KNa₂Cu₃P₂ (space group R3̄m), Mg incorporated on the Na sublattice (MgNa), on 1 of 8 sublattice sites by DFT-r2SCAN -> lattice parameter along the a axis 5.213 Å, mean dopant–neighbour distance over the 14 closest atoms 3.117 Å, change in average atomic volume -1.608 %
SrGaSb (space group Pnma) by PET-OMAD-S (machine-learned potential) -> volume 29.4 Å^3/atom
Ca₃Au₂AgIn₃ (space group P6̄2m), (101̄0) face, film thickness 6.8 Å by DFT-PBEsol -> surface energy σ 0.97 J/m2
CuO (space group P4₂/mmc), Ag incorporated on the Cu sublattice (AgCu), on 1 of 16 sublattice sites by BEEF-vdW (remark: doubtful: it includes the strain energy of another functional's geometry) -> ΔE_sub 1.02 eV
Sc₃Co₈Sn (space group P3m1), Zn incorporated on the Co sublattice (ZnCo) (site 1 of 4), on 1 of 24 sublattice sites by DFT-PBEsol -> average DOS within approximately ±0.4 eV of the Fermi level 1.187 states/eV per atom, spin polarization near EF -34.77 %, total spin moment per cell 18.36 Bohr magnetons, largest local magnetic moment (spin contribution) 0.997 Bohr magnetons
Y₅Au₄Al (space group P4/mmm), (101) face, film thickness 7.0 Å by DFT-HSE06 -> calculated Eg 0.00 eV
Au₄CuInSn₆ (space group R3), Li incorporated on the Au sublattice (LiAu) (site 1 of 4), on 1 of 8 sublattice sites by DFT-r2SCAN -> average DOS within approximately ±0.4 eV of the Fermi level 0.383 states/eV per atom
TaMoSi (space group Ima2), (010) face, film thickness 9.0 Å by PET-OMat-S (machine-learned potential) -> surface energy σ 2.81 J/m2